Computed values

CdHg₂STe₂ (112̄0) (P3m1), 9.1 Å film; DFT-PBE; theoretical smallest valence-to-conduction band gap at the same k-point 0.931 eV
ordered Mg₀.₅Zn₀.₅I₂ (P2/m), 2D slab, 2 layers; vdW-DF-C09; theoretical smallest valence-to-conduction band gap at the same k-point 2.365 eV